* cubic CdTe (space group F-43m, no. 216), in uniaxial strain normal to (110), lateral lattice held: GGA-PBEsol (remark: past the first instability in r2SCAN) true tensile stress at 18% strain 6.98 GPa, true tensile stress at 21% strain 7.17 GPa, true tensile stress at 24% strain 7.14 GPa, true tensile stress at 27% strain 6.93 GPa
* W (space group Im-3m, no. 229), ordered alloy formed by replacing 1 out of every 16 W atoms with Mo, neutral W15Mo cell of symmetry Pm-3m, in tension along [100], other stresses relaxed: GGA-PBEsol true tensile stress at 1% strain 4.01 GPa, true tensile stress at 2.5% strain 9.58 GPa, true tensile stress at 5% strain 18.1 GPa, true tensile stress at 7.5% strain 24.8 GPa, true tensile stress at 10% strain 28.6 GPa, true tensile stress at 12.5% strain 29.7 GPa
* Mo (space group Im-3m), ordered alloy with Ir on 1 of 16 Mo sites, neutral Mo15Ir cell of symmetry Pm-3m, in tension along [100], other stresses relaxed: r²SCAN true tensile stress at 1% strain 3.52 GPa, true tensile stress at 2.5% strain 8.48 GPa, true tensile stress at 5% strain 15.7 GPa, true tensile stress at 7.5% strain 21.1 GPa, true tensile stress at 10% strain 24.5 GPa, true tensile stress at 11.2% strain 25.3 GPa
* cubic AlP (space group F-43m, no. 216), in tension along [100], other stresses relaxed: GGA-PBEsol true tensile stress at 1% strain 0.85 GPa, true tensile stress at 2.5% strain 2.20 GPa, true tensile stress at 5% strain 4.64 GPa, true tensile stress at 7.5% strain 7.27 GPa, true tensile stress at 10% strain 10.0 GPa, true tensile stress at 12.5% strain 12.9 GPa